Computed values

Task: estimate the r2SCAN meta-GGA result for Fe3Mn2Si [P63/mmc, hexagonal] (partner: Zn(0001), face: (1 0 3)).
Answer: r2SCAN work of adhesion to Zn(0001) 2.42 J/m2

Task: estimate the r2SCAN meta-GGA result for InNi3 [P63/mmc, hexagonal] (partner: Zn(0001)).
Answer: r2SCAN work of adhesion to Zn(0001) 2.24 J/m2, wetting ratio Wad/2γ with Zn(0001) (r²SCAN) 2.87 and γ_int with Zn(0001) (r2SCAN) -0.20 J/m2

Task: estimate the r2SCAN meta-GGA result for D019 Ti3In [P63/mmc] (partner: Zn(0001)).
Answer: r2SCAN work of adhesion to Zn(0001) 2.84 J/m2 and wetting ratio Wad/2γ with Zn(0001) (r²SCAN) 3.65